Computed values

1. Q³ α-cristobalite SiO2(101) surface (4.9 SiOH nm⁻²), band of the Si-O stretch of OH bonded to Si (mixed with the bend of OH bonded to Si; motion of the slab's own bonds; the higher in wavenumber of 2 such; one mode per cell) at the reacting site before the step Zr-O-H* + Hf(NMe2)4 → Zr-O-Hf(NMe2)3* + HNMe2 (earlier: ZrCl4 binds at O-H and loses Cl as HCl, then H2O replaces the grafted group's Cl with OH, releasing HCl (three times)), 1.6 nm² per periodic cell: r2SCAN+rVV10 (remark: such values missed their lab check in r2SCAN+rVV10) harmonic vibrational wavenumber ν̃ 1008 cm^-1